* amorphous In-Zn oxide (In:Zn = 1:1), O atom (bonded to 4 In; 3.80 Å from the defect) at interstitial H (charge -1; as a hydroxyl; nearest metals In at 2.5 Å, In at 2.5 Å, In at 2.7 Å, Zn at 2.8 Å and In at 2.9 Å): HSE06 on r2SCAN geometries (remark: such values missed their lab check; a learned potential made the glass; it may ionize in a larger cell; metals trap two of the electrons, and in HSE06 such forms are almost never as stable as charge +1) quadrupole coupling C_Q of ¹⁷O 2.57 MHz